{"formula": "TaN", "sg": "P-6m2", "case": "interstitial P, P takes a site of N and pushes that atom out, under 1 bar of P2, if no compound forms", "xc": "RPBE on rescaled r²SCAN geometries", "remark": "not checked against measurements; the small cell strains the interstitial, raising its energy", "log10 of the phosphorus solubility (atoms per host atom) at 100 °C": -86.7, "log10 of the phosphorus solubility (atoms per host atom) at 400 °C": -50.2, "log10 of the phosphorus solubility (atoms per host atom) at 800 °C": -33.2}